First-principles data

With PBE+D3(BJ), we obtain for LiGaSSe in No. 156 a ρ_calc of 3.718 g/cm3, an average nearest-neighbor distance of 2.405 angstrom, a length of lattice vector a of 3.866 angstrom, a cell length c of 12.95 angstrom and an average nearest-neighbor distance at the 4-coordinate Li site of 2.404 angstrom.
With DFT-PBE, we obtain for a 2D sheet of TiSnS4 (ε_biax = +2% in plane) an average nearest-neighbor distance of 2.500 angstrom, a vertical height h between the lowest and highest atoms of 2.842 angstrom, a smallest first-neighbour distance of tin of 2.565 angstrom and a longest Sn bond length in the first coordination shell of 2.649 angstrom.
Calculations on Hf2W5N7 in No. 12 with DFT-r2SCAN yield an electronic density of states near the Fermi level (within about 0.4 eV) of 0.241 states/eV per atom.
Calculations on Hf5Ge3 in P63/mcm (-0.5% biaxial strain in the (10-10) plane) with DFT-r2SCAN yield an average volume per atom of 18.7 Å^3/atom.
With MACE-MPA-0 (machine-learned potential), we obtain for TaWNbP3 in No. 156 (remark: without LO-TO splitting) a top zone-centre optical mode of 288 cm^-1.
With MACE-MPA-0 (machine-learned potential), we obtain for Ru4GeSi3 in R3 a bulk modulus B of 171 GPa.
Calculations on BiPd in No. 36 (uniaxially strained by +1% along [100]) with DFT-PBE yield an electronic density of states near the Fermi level (within about 0.4 eV) of 0.471 states/eV per atom, an elastic strain energy of 0.313 meV atom⁻¹ and a σ (uniaxial, tension positive) of 0.421 GPa.
With DFT-PBE, we obtain for NiAs-type MnN (remark: not the ground state) an electronic density of states near the Fermi level (within about 0.2 eV) of 0.757 states/eV per atom, a mean Fermi speed of 2.409 10⁵ m/s, a spin polarization ratio near the Fermi energy of -16.56 % and a max. atomic spin moment ms of 2.103 Bohr magnetons. Experiment gives MnN (θ, tetragonally distorted rocksalt, I4/mmm) an ordered moment of 3.3 μB (for Mn, 298 K, neutron powder diffraction).
Calculations on Ag6InSn in No. 123 (uniaxially strained by +2% along [001]) with SevenNet-0 (machine-learned potential) yield an average volume per atom of 19.4 Å^3/atom.
With DFT-PBE, we obtain for NbBGe2 in No. 160 an electronic density of states near the Fermi level (within about 0.2 eV) of 0.324 states/eV per atom and a mean Fermi speed of 6.650 10⁵ m/s.
With DFT-HSE06, we obtain for a 2D sheet of GeBiSbTe4 (ε_biax = +1% in plane) (remark: doubtful: it includes the strain energy of another functional's geometry) an elastic strain energy of 5.212 meV atom⁻¹.
With LAK, we obtain for MgCNi3 in No. 221 (uniaxially strained by -0.8% along [001]) an electronic density of states near the Fermi level (within about 0.2 eV) of 0.872 states/eV per atom.
With DFT-PBEsol, we obtain for Nb2WCrN4 in Amm2 (+2% biaxial strain in the (001) plane, other dimensions held) an electronic density of states near the Fermi level (within about 0.2 eV) of 0.392 states/eV per atom, a spin polarization ratio near the Fermi energy of 64.90 %, a max. atomic spin moment ms of 1.635 Bohr magnetons and a mean in-plane stress (negative in compression) of 15.12 GPa.
With DFT-PBEsol, we obtain for Mo6PtAl in Pm-3 (+1.5% uniaxial strain along [111]) a length of lattice vector a of 4.949 angstrom, a ρ_calc of 10.93 g/cm3, an average nearest-neighbor distance of 2.512 angstrom, a smallest first-neighbour distance of aluminum of 2.745 angstrom, a longest Al bond length in the first coordination shell of 2.768 angstrom and an avg. transverse strain εT of -0.485 %.
Calculations on W4GaSe8 in No. 216 with SevenNet-l3i5 (machine-learned potential) yield a lowest Γ-point phonon frequency excluding acoustic modes (imaginary reported as negative) of 59.74 cm^-1.
With MACE-MPA-0 (machine-learned potential), we obtain for GaAlAs2 in No. 156 a G_VRH of 32.90 GPa, a polycrystalline Young's modulus (Hill) of 86.15 GPa, a c11 of 123.2 GPa, a c12 of 58.94 GPa, a c13 of 40.99 GPa and a c33 of 149.0 GPa.
With DFT-PBEsol, we obtain for Pb2SnTiO6 in Amm2 (-1% biaxial strain in the (001) plane) an average volume per atom of 13.1 Å^3/atom.
Calculations on ScTiO3 in No. 167 with DFT-PBE yield an average volume per atom of 11.1 Å^3/atom.
Calculations on CdS in No. 186 (with the lattice vectors of CdSe) with DFT-HSE06 yield a calculated bandgap of 1.92 eV. As measured, unstrained CdS (hexagonal, P63mc) has a band gap of 2.42 eV.
Calculations on Pt7NiGeSi7 in No. 6 (uniaxially strained by -2.4% along [010]) with DFT-PBE yield an electronic density of states near the Fermi level (within about 0.4 eV) of 0.286 states/eV per atom, an elastic strain energy of 3.808 meV atom⁻¹ and a σ (uniaxial, tension positive) of -3.124 GPa.
With DFT (LDA), we obtain for Sc2ZrAs2S2 in No. 47 ((010) biaxial strain, ε = +3%) an electronic density of states near the Fermi level (within about 0.2 eV) of 0.408 states/eV per atom, an elastic strain energy of 28.13 meV atom⁻¹ and a mean in-plane stress (negative in compression) of 6.792 GPa.
With DFT-PBEsol, we obtain for GaAl2N3 in No. 156 (remark: without LO-TO splitting) a top zone-centre optical mode of 772 cm^-1.
With GLLB-SC, we obtain for GaAs (at a pressure of 3 GPa) an electron band mass of 0.06 m_0. Experimentally, GaAs (F-43m) at ambient pressure has an electron mass of 0.0665 m_e (bulk).
With DFT (LDA), we obtain for half-Heusler ZrCoSb an electron band mass of 1.65 m_0.
Calculations on Cs6OCl4 in No. 167 (uniaxially strained by +2% along [0001]) with DFT-r2SCAN (remark: doubtful) yield a mh* (harmonic average over directions) of 6.619 m_0.
Calculations on TaVO5 in No. 31 ((100) biaxial strain, ε = +1.5%) with PET-OMat-S (machine-learned potential) yield an elastic strain energy of 4.275 meV atom⁻¹ and a mean in-plane stress (negative in compression) of 3.214 GPa.
Calculations on Ge2CO6 in No. 21 with DFT-PBEsol yield an electron band mass of 0.48 m_0.
Calculations on Mg5ZnO6 in No. 12 ((001) biaxial strain, ε = -2%) with DFT-PBE yield a calculated direct band gap of 3.849 eV.
With DFT-PBE, we obtain for TaWTe8 in P422 (-0.5% uniaxial strain along [001]) a calculated bandgap of 0.00 eV.
Calculations on CoCO3 in No. 167 (uniaxially strained by +3% along [0001]) with DFT-PBE (remark: without LO-TO splitting) yield a top zone-centre optical mode of 1334 cm^-1.
With DFT-r2SCAN, we obtain for BaFeMn2O6 in No. 12 a total magnetic moment per atom of 1.20 μB/atom.
Calculations on NbW2ReS8 in P3m1 with PBE+D3(BJ) yield an electronic density of states near the Fermi level (within about 0.4 eV) of 0.362 states/eV per atom and a spin polarization ratio near the Fermi energy of 11.70 %.